We ran DFT (LDA) on Ti2W3S4Se6 (P3m1) (remark: doubtful: it includes the strain energy of another functional's geometry) and found that its energy of formation is -0.74 eV per atom.

When ordered AlTe0.25S0.75 (Cm) is calculated with HSE06+D3(BJ), the energy of formation is -0.83 eV per atom.

We ran DFT-PBEsol on GaMg2Pd2 (Immm) and found that its energy of formation is -0.62 eV per atom.

When Al2BGaN4 (I-42m) is calculated with DFT (r2SCAN), the energy of formation is -1.19 eV per atom.

We ran PET-OMat-S (machine-learned potential) on GeSi3WZr3 (Pm) and found that its energy of formation is -0.60 eV per atom.

We ran hybrid DFT (HSE06) on Au2EuP2Sr (Imm2) (remark: doubtful: it includes the strain energy of another functional's geometry) and found that its energy of formation is -0.97 eV per atom.

We ran MS2 on elpasolite AlCs2F6K (remark: doubtful: it includes the strain energy of another functional's geometry) and found that its energy of formation is -3.13 eV per atom.

When AlCuSr2 (R3m) is calculated with DFT (r2SCAN), the energy of formation is -0.15 eV per atom.